Computed values

MnGa4 (Im-3m) by optB86b-vdW -> cell volume per atom 17.2 A^3/atom